Simulation summary

La2Lu2Te2SeS (P2/m); HSEsol; average DOS within approximately ±0.4 eV of the Fermi level: 0.330 states/eV per atom; enthalpy of mixing ΔH_mix from the P2/m end members La4Te2SeS and Lu4Te2SeS: 65.87 meV atom⁻¹
Ca5Pb3 (P63/mcm), In replacing Pb (In(Pb)), 1 in every 12 substituted; HSE12s; average DOS within approximately ±0.4 eV of the Fermi level: 0.475 states/eV per atom
CaLa3Te4 (P63/mmc); SOGGA; average DOS within approximately ±0.4 eV of the Fermi level: 0.591 states/eV per atom
MAX-phase Ta2GaC, Cl replacing C (Cl(C)), 1 in every 8 substituted; DFT-HSE06; average DOS within approximately ±0.4 eV of the Fermi level: 0.279 states/eV per atom
Y2Sc6O (Fm-3m); DFT-HSE06; average DOS within approximately ±0.4 eV of the Fermi level: 1.202 states/eV per atom
NiAu7 (Fm-3m), neutral Au interstitial (Au(i)), supercell size: 32 atoms; DFT (LDA) (remark: doubtful: the average over energy may be far from the value at the Fermi level itself, and can even change the other way); average DOS within approximately ±0.4 eV of the Fermi level: 0.473 states/eV per atom
NbFeB4 (P6/mmm), neutral Fe vacancy (V(Fe)), supercell size: 24 atoms; r2SCAN+rVV10; average DOS within approximately ±0.4 eV of the Fermi level: 0.316 states/eV per atom
Ti4Cu3PtAl8 (I4/mmm); DFT-r2SCAN (remark: doubtful: the average over energy may be far from the value at the Fermi level itself, and can even change the other way); average DOS within approximately ±0.4 eV of the Fermi level: 0.435 states/eV per atom
Ta2NbW5 (P2/m); DFT-r2SCAN; average DOS within approximately ±0.4 eV of the Fermi level: 0.562 states/eV per atom
V4AlC2 (Cmcm); r2SCAN+SOC; average DOS within approximately ±0.4 eV of the Fermi level: 0.593 states/eV per atom
W3AgRh8 (P1), far pair; DFT-r2SCAN (remark: doubtful: the average over energy may be far from the value at the Fermi level itself, and can even change the other way); average DOS within approximately ±0.4 eV of the Fermi level: 0.667 states/eV per atom
TaNbN2 (P3m1), O substituting for N (site 3 of 8), 12.5% O; DFT (LDA); average DOS within approximately ±0.4 eV of the Fermi level: 0.286 states/eV per atom
BaRu2BP (I4mm), neutral B vacancy, 25-atom cell; DFT-HSE06; average DOS within approximately ±0.4 eV of the Fermi level: 0.301 states/eV per atom
titanium(III) sulfide (Ti2S3) (R-3), P replacing S (P(S)), 1 in every 18 substituted; DFT-r2SCAN; average DOS within approximately ±0.4 eV of the Fermi level: 0.581 states/eV per atom
Au5GaSn4 (P1); r2SCAN-L; average DOS within approximately ±0.4 eV of the Fermi level: 0.405 states/eV per atom
Mg5HfAg4 (P4/mmm), neutral Hf vacancy, 40-atom cell; DFT-r2SCAN; average DOS within approximately ±0.4 eV of the Fermi level: 0.409 states/eV per atom
Ta3W2Mo (P3m1), Nb replacing Mo (Nb(Mo)), 1 in every 6 substituted; DFT-r2SCAN; average DOS within approximately ±0.4 eV of the Fermi level: 0.755 states/eV per atom
V7Ni6 (R-3m); r2SCAN+rVV10; average DOS within approximately ±0.4 eV of the Fermi level: 1.155 states/eV per atom
Sc7Rh2Se2 (Imm2); DFT-HSE06; average DOS within approximately ±0.4 eV of the Fermi level: 0.483 states/eV per atom
platinum (Pt) (P63/mmc), (10-11) surface plane, thickness t = 8.6 Å; DFT-HSE06; average DOS within approximately ±0.4 eV of the Fermi level: 0.919 states/eV per atom
Ge3Si2C (P3m1), neutral C antisite on the Ge site (C(Ge)) (next to 3 Ge and 1 Si), supercell size: 24 atoms; HSEsol; average DOS within approximately ±0.4 eV of the Fermi level: 0.085 states/eV per atom
Ir5Sn7 (I4mm), Al replacing Sn (Al(Sn)) (site 2 of 3), 1 in every 21 substituted; HSE12s; average DOS within approximately ±0.4 eV of the Fermi level: 0.313 states/eV per atom
Ni5Al3 (Cmmm), Fe substituting for Al (next to 4 Al and 8 Ni), 1 in 12; DFT-r2SCAN; average DOS within approximately ±0.4 eV of the Fermi level: 0.453 states/eV per atom; spin polarization around the Fermi energy: -10.40 %; total spin magnetic moment of the cell: 3.4 μB; maximum local spin moment: 3.041 μB
TaCoGe (P-43m); DFT-PBEsol (remark: doubtful: the average over energy may be far from the value at the Fermi level itself, and can even change the other way); average DOS within approximately ±0.4 eV of the Fermi level: 0.595 states/eV per atom